Calculated properties

Calculations on YFeW2O8 (P-1) with r2SCAN+U yield a mean Bader charge (Y) of 2.29 e, a mean Bader charge (Fe) of 1.52 e, a mean Bader charge (W) of 3.01 e and a mean Bader charge (O) of -1.23 e. Calculations on V3O5F (Pmn21) with r2SCAN+U yield a bulk over shear modulus of 2.03, a longitudinal sound speed of 8.29 km/s, a transverse sound speed of 4.52 km/s, a mean sound speed of 5.04 km/s, a Debye temperature of 691 K and a minimum lattice thermal conductivity of 2.0 W/(m K). Calculations on CmSi3N5 (P212121) with r2SCAN shifted to the HSE06 gap yield a refractive index at long wavelengths of 2.14, an electronic permittivity of 4.57, a refractive index at 589 nm of 2.18, a birefringence at long wavelengths of 0.011, a birefringence at 589 nm of 0.011 and a Abbe number of 39. Calculations on In2 Sc2 Zn1 (Amm2) with r²SCAN yield an electrons per atom (filled shells, Sc 3d) of 1.9, a band centre from the Fermi level (filled shells, Sc 3d) of -1.42 eV, an electrons per atom (filled shells, Zn 3d) of 9.9, a band centre from the Fermi level (filled shells, Zn 3d) of -7.44 eV, an electrons per atom (filled shells, In 5s) of 1.2 and a band centre from the Fermi level (filled shells, In 5s) of -6.00 eV.